Computed values

formula; symmetry; method; remark; formation energy [eV/atom]
cesium lithium antimonide (Cs₂LiSb); No. 63; vdW-DF-C09; doubtful: it includes the strain energy of another functional's geometry; -0.64